Computed values

We ran r2SCAN+rVV10 on Ge3Te2Se [Pnma] and found that its computed E_gap is 0.28 eV. When MoCsBr4 [No. 10] is calculated with HSE06, the computed E_gap is 2.52 eV. We ran HSE06 on Ag2SiS3 [No. 36] and found that its computed E_gap is 2.31 eV. When GaInMg2SrN4 [No. 84] is calculated with HSE06, the computed E_gap is 2.18 eV.